Computed values

TiPt2Se6 (No. 164), neutral platinum-site vacancy, 36-atom cell, from the pure elements by MACE-MPA-0 (machine-learned potential) (remark: doubtful: it includes the strain energy of another functional's geometry) -> formation energy E_f 2.41 eV
ordered AlP0.5As0.5 (No. 160) by PET-OMat-S (machine-learned potential) -> B0 74 GPa
ordered InP0.8As0.2 (No. 8), neutral arsenic antisite on the indium site (site 2 of 5), 30-atom cell, from the pure elements by SevenNet-l3i5 (machine-learned potential) -> formation energy E_f 1.36 eV
wurtzite gallium(III) arsenide (No. 186) by PBE+D3(BJ) (remark: doubtful: it includes the strain energy of another functional's geometry) -> E_form -0.31 eV/atom [lab value: GaAs (cubic, F-43m): formation enthalpy = -72 kJ/mol, or -0.373 eV/atom]
Sb4Se3Te2S (No. 6) by PET-OMat-S+D3(BJ) (machine-learned potential) -> B0 35 GPa
ordered Zr0.5Ti0.5O2(001) surface (No. 13), 10.2 Å film by DFT-PBEsol -> mean distance to the closest neighbouring atom 1.927 Å, slab thickness between the outermost nuclei 8.615 Å, closest atom–atom distance 1.793 Å
α-GeTe (R3m), (11-20) surface, 12.5 Å film by DFT-PBEsol -> IP 4.68 eV
germanium(IV) nitride (Ge3N4) (No. 220), oxygen at the nitrogen position, 1 in 16 by optB88-vdW -> calculated widest band gap in the vicinity of the Fermi level 1.025 eV, calculated gap between the highest occupied and lowest unoccupied levels 0.000 eV
Co5AgPd (No. 11) by DFT-PBE -> net spin moment 1.26 μB/atom
NaCl-type yttrium bismuthide(001) surface, 15.6 Å film by WC -> N(E) within ~0.2 eV of EF 0.135 states/eV per atom
lacunar spinel GaTa4Se8 by r²SCAN+rVV10 (remark: doubtful) -> N(E) within ~0.4 eV of EF 0.379 states/eV per atom
ZrSnGeSiO8 (No. 82) by MACE-MPA-0 (machine-learned potential) -> E_form -2.43 eV/atom